First-principles data

Nb substituting for Al in gamma′-Ni3Al in Pm-3m (1 in 8) was studied in DFT-PBEsol, where its D(E) averaged from about 0.4 eV below to about 0.4 eV above EF equals 0.919 states/eV per atom, its spin polarisation in the vicinity of the Fermi level equals -13.84 % and its maximum spin magnetic moment on a single atom equals 0.155 μ_B. the MgPtAs (110) surface in F-43m (film thickness 6.4 Å) was studied in vdW-DF-cx (remark: doubtful: it includes the strain energy of another functional's geometry), where its specific surface energy equals 1.1 J/m^2. Within EAM (force field), Zr4FeCu3 in P4/mmm is found to have a bulk modulus B0 of 118 GPa. Zr3MoVRuSi3 in Pm was studied in PET-OMat-S (machine-learned potential), where its G_VRH equals 82.27 GPa, its modulus of elasticity (Hill average) equals 211.6 GPa, its Γ-point frequency of the computational cell's topmost phonon branch equals 392.1 cm-1, its mixing enthalpy with respect to Amm2 Zr3MoRu2Si3 and Amm2 Zr3MoV2Si3 equals 6.141 meV atom⁻¹, its polycrystalline Poisson's ratio ν (Hill average) equals 0.286 and its speed of sound (longitudinal, polycrystalline) equals 6.349 km/s.